DFT results

At the DFT (r2SCAN) level, BeMn₂As₂ (space group P4₂/nmc, No. 137) shows a largest atomic moment of 3.87 μB, a magnetisation of 0.00 T and a lead of parallel spins over the best other order of -432 meV per magnetic atom.

According to r2SCAN+rVV10, BiLa₂S₅ (space group I4/mmm, No. 139) (remark: the magnetic order is undecided) has a largest atomic moment of 0.19 μB, a magnetisation of 0.00 T, a size of the spin polarisation at Fermi level of 0.00 % and a lead of parallel spins over the best other order of -2 meV per magnetic atom.

At the DFT (r2SCAN) level, Ta₃FeN₆ (space group Pnma, No. 62) shows a largest atomic moment of 3.34 μB, a magnetisation of 0.00 T and a lead of parallel spins over the best other order of -36 meV per magnetic atom.

At the r2SCAN+U level, Al₂NiLiO₄ (space group C2/m, No. 12) shows a largest atomic moment of 0.95 μB, a magnetisation of 0.00 T and a lead of parallel spins over the best other order of -25 meV per magnetic atom.